Calculated properties

With harmonic transition-state theory on r2SCAN+rVV10//rev-vdW-DF2, we obtain for the surface reaction SiH3CH3* → SiH2CH3* + H* over NiSi(111) (Ni/Si termination) at a Me-amd coverage of 1.9 per nm² (1.54 nm² cell, Me-amd: N,N'-dimethylacetamidinate) (remark: the same calculation in rev-vdW-DF2 missed its lab check on clean surfaces' barriers; the search may have missed a lower arrangement of the layer) a log₁₀ of the forward rate constant k_f (s⁻¹) at 200 °C of 6.9, a log₁₀ of the forward rate constant k_f (s⁻¹) at 300 °C of 7.7, a log₁₀ of the forward rate constant k_f (s⁻¹) at 400 °C of 8.3 and a log10(reaction probability per collision from the gas) at 300 °C, site blocking by the layer ignored of -4.3.
With PBEsol ΔSCF on HSE06 geometries, we obtain for a Hf atom (bonded to 6 O at 1.92 to 2.23 Å; 3.0 Å from the defect's centre; 5.9 Å into the amorphous HfO2 from the other interface) at interstitial H (charge +1; 4.7 Å into the amorphous HfO2 from the interface) in a stack of all-amorphous HfO2-on-Al2O3 stack (remark: atoms' shifts narrowly missed their lab check; one small model of the interface; the frozen core made Hf's shifts 21% too large in test molecules) a Hf 4f chemical shift from the average binding energy in the bulk-like region of the amorphous HfO2 in the absence of the defect of -0.15 eV, a hafnium 4f chemical shift excluding final-state screening, referred to the average photoemission line inside the amorphous HfO2 film without the defect of -0.23 eV and a core-hole relaxation contribution to the Hf 4f chemical shift vs. the defect-free a-HfO2 interior average of 0.08 eV.
Calculations on an ordered monolayer of the phosphonic acid C12H27O3P (R-PO(OH)2 → RPO3* + H2, R = dodecyl) on bare Pt(111) substrate (surface density 5 molecules per nm², 1 in each cell) with rev-vdW-DF2 (remark: this kind of calculation missed its lab check) yield a monolayer thickness (top atom of the uncoated surface to top atom of the molecules, excluding H) of 15.8 Å.
With DFT-PBEsol, we obtain for the band of the bend of CH bonded to two C and Co (the 5th highest in wavenumber of 6 such; 2 modes per cell) at the reacting site after the step CoCp(CO)2 → Co(C5H5)(CO)* + CO* on adsorbate-free Ir(111) (lateral cell size 1.0 nm²) (remark: such values missed their lab check in r2SCAN+rVV10; the product may have lower forms) an intensity-weighted harmonic frequency ΣI_iω_i/ΣI_i of 914 1/cm.
With LAK on r2SCAN geometries, we obtain for an O atom (bonded to 2 Ga and 1 Zn; 3.73 Å from the defect) at interstitial H (charge -1; as H on metal; nearest metals Zn at 1.6 Å, Zn at 1.7 Å, Zn at 2.8 Å, Zn at 2.8 Å and Ga at 2.9 Å) in amorphous In-Ga-Zn oxide (In:Ga:Zn = 1:3:6) (remark: such values missed their lab check; a learned potential made the glass; usually not the lowest form at this charge; includes a lasting rearrangement of the glass) an oxygen-17 quadrupolar coupling C_Q of 5.59 MHz.
With G0W0@ωB97X-D3(BJ)//ωB97X-D3(BJ), we obtain for gaseous InHEt2 (name: diethylhydridoindium) (remark: not checked against measurements) an electron binding energy of occupied level 2, numbered downward from the highest with degenerate levels taken together of 9.5 eV, an electron binding energy of occupied level 3, numbered downward from the highest with degenerate levels taken together of 12.4 eV, an electron binding energy of occupied level 4, numbered downward from the highest with degenerate levels taken together of 12.8 eV, an electron binding energy of occupied level 5, numbered downward from the highest with degenerate levels taken together of 13.1 eV, an electron binding energy of occupied level 6, numbered downward from the highest with degenerate levels taken together of 14.4 eV and an electron binding energy of occupied level 7, numbered downward from the highest with degenerate levels taken together of 14.8 eV.
With HSE06 on r2SCAN geometries, we obtain for an H atom (neighbours In at 1.80 Å (which has 5 O), In at 1.93 Å (6 O); nearest O at 2.34 and 2.44 Å) at interstitial H (charge -1; as H on metal; nearest metals In at 1.8 Å, In at 1.9 Å, In at 2.9 Å, In at 3.2 Å and In at 3.3 Å) in amorphous In-Ga oxide (In:Ga = 3:1) (remark: such values missed their lab check, which had only other elements; a learned potential made the glass; usually not the lowest form at this charge) an electric quadrupole coupling constant C_Q of the ²H nucleus of 0.084 MHz and an electric field gradient asymmetry parameter of 0.03.
With DFT-r2SCAN, we obtain for an O atom (bonded to 1 In and 2 Ga; 3.35 Å from the defect) at interstitial H (charge +1; as a hydroxyl; nearest metals In at 2.6 Å, In at 2.6 Å, In at 2.6 Å, Zn at 2.7 Å and Zn at 3.0 Å) in amorphous InGaZnO4 (cooled at 3 K/ps) (remark: not checked against measurements; a learned potential made the glass; without the cell's charged background, about 0.2 eV higher per unit of positive charge; with the core hole its sign may differ) an initial-state O 1s binding energy relative to the average for oxygen in the defect-free film of 0.22 eV and an O 1s binding energy shift in the initial-state approximation, relative to the same atom without the defect of -0.06 eV.
Calculations on the adjacent Nb_Mo–C_S complex in free-standing monolayer 2H-MoS2 with rev-vdW-DF2 (remark: not checked against measurements) yield a binding energy for neutral pair from neutral constituents (energy released on pairing) of 0.02 eV.
Calculations on an N atom (bonded to 3 Si at 1.69 to 1.94 Å; 4.3 Å from the defect's centre; 1.8 Å into the amorphous Si4O5N2 from the interface) at a Si dangling bond (backed by three Si, a model of the Pb1 centre) with added O (charge -1; 0.2 Å into the Si from the interface) in a stack of Si4O5N2 on (001)-oriented Si with HSE06 ΔSCF (remark: atoms' shifts narrowly missed their lab check; one small model of the interface) yield a ΔE_B(N 1s) relative to the same atom in the defect-free system of -1.33 eV.
Calculations on Mn on Si's site in zinc-blende SiGe (F-43m) (an ordered alloy, charge 0, spin 3/2, about C3v symmetry, nucleus: Ge with 3 Si at 2.37 to 2.40 Å and 1 Mn at 2.51 Å, 2.51 Å from the atom with the most spin, mean of 3 alike) with DFT-HSE06 (remark: may be spin-contaminated; sensitive to the k-mesh; the isotropic part lacks core polarization) yield a ⁷³Ge principal hyperfine coupling constant of smallest magnitude of 11.0 MHz, a ⁷³Ge A-tensor principal component (second largest in magnitude) of 11.3 MHz and a ⁷³Ge principal hyperfine coupling constant (largest in magnitude) of 23.7 MHz.
With DFT-HSE06, we obtain for a defect pair of gallium substituting for aluminum and an aluminum vacancy in θ-Al2O3 (charge -2, spin 1/2, on the Al site with 4 O at a mean 1.77 Å and the Al site with 4 O at a mean 1.77 Å, about C1 symmetry, nucleus: Al with 6 O at 1.84 to 1.97 Å, part of the defect, 3.54 Å from the atom with the most spin) (remark: the isotropic part lacks core polarization) an aluminum-27 A-tensor principal value closest to zero of 0.56 MHz, a ²⁷Al principal hyperfine constant A_ii (middle in magnitude) of -0.76 MHz and a largest-magnitude principal value of the ²⁷Al hyperfine tensor of -0.78 MHz.
Calculations on nickel substituting for titanium in rutile TiO2 (P42/mnm, no. 136) (charge -2, spin 1, about D2h symmetry, nucleus: Ni with 6 O at 2.04 to 2.05 Å, part of the defect and with the most spin) with DD-PBE0 on HSE06 geometries (remark: not checked against measurements) yield a nuclear quadrupole coupling constant e²qQ/h of ⁶¹Ni of 5.60 MHz.
With HSE06-D3(BJ)//r2SCAN+rVV10, we obtain for the etch step *OH + *OH → *O + H2O(g) (H2O forming from OH and a neighbouring OH; once the site has reacted with 2 HBr) on bare rutile SnO2(110) (1.29 nm² cell) (remark: sensitive to the slab's thickness) a calculated E_gap (thin slab, incl. surface states, TS) of 1.69 eV, a calculated thin-slab band gap including surface states after the reaction step and removal of any gaseous product of 1.63 eV, a slab HOMO energy vs. vacuum after reaction, with any gas-phase product removed of -7.92 eV and an E_LUMO of the reacted slab (E_vac = 0, any gas product removed) of -6.29 eV.
With r2SCAN+rVV10 + transition-state theory with a kT/h prefactor, we obtain for a Si dangling bond back-bonded to three O atoms near the interface of SiO2 on Si0.75Ge0.25(001) strained to Si (3.6 Å into the amorphous SiO2 from interface 2, total charge 0, reaction: Si-H + NH3 → Si-NH2 + H2) (remark: one path at one site in one model; the products have a lower arrangement; not checked against measurements) a base-10 logarithm of the reverse rate constant (s⁻¹) including zero-point energy at 125 °C of -8.6 and a base-10 logarithm of the reverse rate constant (s⁻¹) including zero-point energy at 400 °C of 0.4.
With ωB97M-V//r2SCAN+rVV10, we obtain for the reaction Al(N2H4)2* + 3 F* → Al vacancy + AlF3(N2H4)2(g) at a top Al atom (originally bonded to 6 F) on (01-12) surface of α-AlF3 at its hexacoordinate site (lateral cell area of 1.92 nm²) (remark: not checked against measurements; a state may be metastable) an E_des of the etch product of 5.17 eV.
With r2SCAN+rVV10, we obtain for the ligand transfer F* + SiCl3(CH3) → Cl* + SiFCl2(CH3), which hands Cl to a top Mg atom (originally bonded to 5 F) on MgF2 surface with (110) orientation (lateral cell area of 1.58 nm²) a ZPE correction to the activation energy from the adsorbed state of 0.00 eV, a ZPE(TS) − ZPE(separated reactants) of 0.02 eV and a zero-point energy contribution to the adsorption energy prior to reaction of 0.02 eV.
With r2SCAN+rVV10 on r2SCAN geometries, we obtain for an extra Co atom in amorphous AlN (Fermi level at mid-gap) (remark: not checked against measurements; a learned potential made the glass) a thermodynamically stable charge state of 1 e.
Calculations on the reaction Ge-Se + HCl → Ge-Cl + H-Se of one molecule with one Ge-Se bond in a-GeSe (product state for one 2.55 Å Ge–Se bond chosen for a low-energy transition state, attacked Ge bonded to 2 Se, leaving Se bonded to 2 Ge with a bond angle of 107°) with r2SCAN+rVV10 (remark: a learned potential made the glass; the attacked bond doesn't fully break) yield a Bader charge on Ge at the site of attack of 0.87 e, a QTAIM charge of the leaving Se atom of -0.24 e, a Bader charge on the Cl atom of the molecule of -0.63 e and a Bader charge q(H) of the transferred atom of 0.00 e.
Calculations on the reaction Co(tmeda)Cl2* → Co(tmeda)Cl* + Cl* on Si-terminated CoSi2(111) precovered with 8.1 Cl per nm² (1.49 nm² cell, tmeda: tetramethylethylenediamine) with RPBE//rev-vdW-DF2 (remark: the barrier may be far too high, as the path may not begin at the reactant's lowest pose; the surface itself rearranges; the clean surface was searched harder than the layer; only an estimate, as no saddle converged; it binds differently on the clean surface) yield a change in transition-state energy from the clean surface, with both energies relative to the gas of 2.52 eV.
Calculations on a defect pair of boron substituting for silicon and titanium substituting for hafnium in hafnon (HfSiO4) (charge 0, spin 1/2, about Cs symmetry, nucleus: O with 1 Si at 1.62 Å, 1 Hf at 2.09 Å and 1 Ti at 2.26 Å, 2.67 Å from the atom with the most spin, mean of 2 alike) with DFT-HSE06 (remark: a lower, rearranged state exists) yield an isotropic hyperfine parameter a for ¹⁷O of -3.86 MHz, an electron–nuclear dipolar coupling constant T for ¹⁷O (A∥ = A_iso + 2T) of -3.03 MHz, a quadrupolar coupling constant χ of oxygen-17 of 3.16 MHz, an asymmetry parameter η of 0.61, an integrated spin magnetization in the atom's Voronoi volume of 0.015 electrons and a l = 0 projected spin population in the atom's PAW sphere of 0.001 electrons.
Calculations on Si2H6* → 2 SiH3* over Si-terminated TaSi2(10-12) bearing 7.9 CH3O per nm² (simulation cell of 1.53 nm² in the surface plane) with harmonic transition-state theory on rev-vdW-DF2 (remark: this method missed its lab check on clean surfaces' barriers; the layer has a lower arrangement that the search missed; the surface itself rearranges; counts from the reactant's rearranged layer; the top may be too high, as its layer is in a higher form than the reactant's; the search may have missed a lower arrangement of the layer; may include a further rebuilding of the surface; any barrier to entering the layer is left out) yield a log10(reaction probability per collision from the gas) at 300 °C, site blocking by the layer ignored of -19.7.
Calculations on the aqueous deprotonation reaction [Sn(C2H4NO2)(H2O)2]⁺ → [Sn(C2H4NO2)(OH)(H2O)] + H⁺ (ligand, in any protonation state: glycinate) with r2SCAN-D4/SMD//B3LYP-D4 with no outer waters and a literature proton hydration energy (remark: the same calculation in ωB97M-V/SMD missed its lab check; the method's mean absolute error on like measurements is 4.0 log units) yield a negative base-10 logarithm of the acid dissociation constant at 25 °C of 2.0.
With RPBE//r2SCAN+rVV10, we obtain for the etch step *RuI + *I → RuI2(g) (the Ru is an adatom, and takes I from the terrace) on Ru(0001) + 1.0 I nm⁻² (terrace) (lateral cell area of 1.01 nm²) (remark: not checked against measurements; its electronic state is in doubt; the initial surface has a lower form; the open-shell product is less sure) a maximum energy climb along the path through desorption, from any state to a later one of 4.21 eV.
Calculations on an O atom (bonded to 2 In and 2 Zn; 3.37 Å from the defect) at interstitial H (charge +1; as a hydroxyl; nearest metals Zn at 2.4 Å, Zn at 2.5 Å, Zn at 2.5 Å, In at 2.6 Å and In at 2.7 Å) in a-In–Ga–Zn–O with cation ratio In:Ga:Zn = 5:1:3 with HSE06 on r2SCAN geometries (remark: such values missed their lab check; a learned potential made the glass; the structure isn't a minimum in HSE06; includes a lasting rearrangement of the glass; the sign means little, as η is near 1) yield an oxygen-17 quadrupolar coupling C_Q of 2.36 MHz.
With DFT-r2SCAN, we obtain for Cl trapped at a vacancy of N in TaN (P-6m2) (Cl next to 6 Ta and 8 N, including the vacancy's formation, Cl taken from Cl2 gas, removed N referred to the pure element) (remark: not checked against measurements) a solution energy E_sol excluding zero-point energy of 5.70 eV and a heat of solution with zero-point correction of 5.77 eV.
Calculations on a Cl atom (bonded to Nb, and to Hf of the surface; Cl-Nb 2.51 Å, Cl-surface Hf 2.61 Å) of intact adsorbed NbCl5 on surface-hydroxylated m-HfO2(-111) (2.3 OH_t and 2.3 OH_br per nm²) (surface concentration Γ = 0.76 nm⁻²) with r2SCAN ΔSCF on r2SCAN+rVV10 geometries (remark: not checked against measurements; a bond of the surface opens) yield a core-level Cl 2p3/2 binding-energy shift relative to Cl bonded to Nb in gaseous NbCl5, a mean over 5 such atoms of -1.76 eV, an initial-state part of the Cl 2p3/2 BE shift, referenced to Cl bonded to Nb in gaseous NbCl5, mean over 5 such atoms of -0.77 eV and a screening contribution to the Cl 2p3/2 CLS with respect to Cl bonded to Nb in NbCl5(g), averaged over 5 such reference atoms of -0.99 eV.
With PBEsol on HSE06 geometries, we obtain for a defect pair of hafnium substituting for yttrium and hafnium substituting for yttrium in cubic Y2O3 (Ia-3, no. 206) (charge -1, spin 1/2, on the Y site with 6 O at a mean 2.28 Å and the Y site with 6 O at a mean 2.28 Å, about C1 symmetry, nucleus: Y with 6 O at 2.27 to 2.39 Å, with the most spin) (remark: hardly checked against measurements for such a metal; the orbital term is left out, and may be large; the isotropic part lacks core polarization) a ⁸⁹Y isotropic hyperfine coupling constant of -36.3 MHz and an Y-89 axial HFCC b (A∥ = a_iso + 2b) of -3.54 MHz.
Calculations on polar orthorhombic HfO2 doped with 3.12% Ca (cation-site basis) with both compensating (1.56%) and uncompensated (3.12%) vacancies on the O sites (zero external stress, one Hf31CaO61 SQS supercell, one domain, index 1 for the long axis and 3 for the polar axis, pointing along P relative to fluorite) with DFT (LDA) (remark: not checked against measurements) yield a d33 of -3.4 pm/V, a d31 of -0.5 pm/V, a d32 of -1.9 pm/V, a d15 of -1.2 pm/V, a d24 of 7.3 pm/V and an effective thin-film piezoelectric constant d33,f, clamped in plane, along c of -4.29 pm/V.
With HSE06 ΔSCF on r2SCAN+rVV10 geometries, we obtain for an In atom (in C2H6In; bonded to 2 C, and to 2 O of the surface) of the adsorbed product of the step O-H* + InMe3 → O-InMe2* + CH4 on GaN(0001), with OH on three in four of the top Ga atoms and H2O on the rest (coverage 0.95 per nm²) (remark: its lab check passed, but had no case like this; the slab has an unscreened polarization field; the surface is metastable, as it has a lower form; the slab's own field lowers the top's lines by roughly 0.2 eV against the substrate's; its calibration, in a metal, may not carry over; the product may have lower forms) an E_B(In 3d5/2) (adsorbate-free surface E_vac = 0, calibrated to one experimental line) of 449.64 eV.
With rev-vdW-DF2, we obtain for SiH2I2(ads) → SiHI2(ads) + H(ads) on Si-terminated Mo3Si(110), N(CH3)2-precovered at 3.7 nm⁻² (simulation cell of 1.35 nm² in the surface plane) (remark: not checked against measurements; the layer rearranges into a higher form than its reference, and a lower one may exist; the search may have missed a lower arrangement of the layer) a surface reaction energy ΔE, each adsorbate in its own cell of -0.05 eV.
Calculations on Al,W co-doped antipolar orthorhombic Pbca ZrO2 with 12.5% Al and 6.25% W on the cation sites (fully relaxed Zr26Al4W2O64 supercell, one special quasi-random structure) with r2SCAN+rVV10 (remark: not checked against measurements) yield a smallest of the three pseudocubic lattice parameters of 4.974 Å, a pseudocubic lattice parameter b_pc, with a_pc ≤ b_pc ≤ c_pc of 5.040 Å and a long-axis lattice parameter of the pseudocubic cell of 5.201 Å.